{"compound": "CaIrGa3", "space_group": "I4mm", "method": "PBEsol", "mean atomic volume [Å³ per atom]": 19}